First-principles data

AlCr8Zr3 (P3m1), Hf-for-Zr substitution (next to 12 Cr and 4 Zr), sublattice concentration 1/9 | optB88-vdW | density of states within about 0.4 eV of the Fermi level: 1.038 states/eV per atom
Ca2MgPt7P3 (I-4m2), neutral Mg interstitial, 26-atom cell | HISS | density of states within about 0.4 eV of the Fermi level: 0.214 states/eV per atom